Calculated properties

1. gamma-indium monoselenide (R3m, #160): HSE06@PBE theoretical VBM–CBM gap 0.9 eV [observed: band gap 1.32 eV (rhombohedral, indirect)]
2. NbPdSi (Pnma, #62), nickel replacing palladium (Ni_Pd), 25% Ni doping: DFT (PBEsol) cell parameter a 6.355 Å, unit cell dimension b 3.718 Å, c lattice constant 7.329 Å, mean dopant-site bond length (CN = 4) 2.346 Å, per-atom volume change ΔV/V_0 -2.575 %
3. (001)-oriented Ti₂Pd₃ surface (Cmcm, #63), 6.9 Å thick: DFT (PBE) work function φ 4.3 eV
4. WMo₂S₃Se₃ (Cm, #8), nanosheet, number of layers: 1: PBE+D3(BJ) heat of formation -0.7 eV per atom
5. (100)-oriented AgO₄I surface (I4̄2m, #121), 13.0 Å thick: hybrid DFT (HSE06) (remark: doubtful: the step to a band edge, which was taken from another method's bands, may not hold here) theoretical VBM–CBM gap 1.5 eV [observed: bulk AgO4I (I41/a): band gap 1.69 eV (direct)]
6. LiP5 (Pna21), (100) surface, 15.8 Å film: DFT (PBE) (remark: doubtful: the cells may differ in a second way, such as a distortion that only some of them made, so their differences needn't come from the stated change) electron affinity χ 3.8 eV
7. (010)-oriented Li₂TaNbO₆ surface (Amm2, #38), 13.1 Å thick: DFT (PBEsol) electron affinity χ 4.3 eV
8. InGaS₃ (Cm, #8): DFT (PBE) cell parameter a 16.08 Å, unit cell dimension b 3.810 Å, c lattice constant 7.381 Å, ρ 4.220 g/cm³, mean nearest-neighbor separation 2.431 Å, interaxial angle β in the conventional cell 102.2 degrees